* Zr3AuN (space group Cmcm), 197Au Mössbauer spectrum: DFT (r2SCAN) quadrupole splitting (Au) 3.59 mm/s, field gradient Vzz (Au) 32.1 ×10²¹ V/m², field gradient's asymmetry (Au) 0.59
* LaIrPH (space group P4/nmm), Mössbauer signal from 193Ir nuclei: DFT (r2SCAN) quadrupole splitting (Ir) -1.31 mm/s, field gradient Vzz (Ir) -8.46 ×10²¹ V/m², field gradient's asymmetry (Ir) 0.00
* Zr2Cr3Ir (space group Cmcm), 193Ir Mössbauer spectrum: DFT (r2SCAN) quadrupole splitting (Ir) -2.02 mm/s, field gradient Vzz (Ir) -11.6 ×10²¹ V/m², field gradient's asymmetry (Ir) 0.90
* MgMnIr2 (space group P4/mmm), 193Ir Mössbauer spectrum: DFT (r2SCAN) quadrupole splitting (Ir) 0.64 mm/s, field gradient Vzz (Ir) 3.93 ×10²¹ V/m², field gradient's asymmetry (Ir) 0.55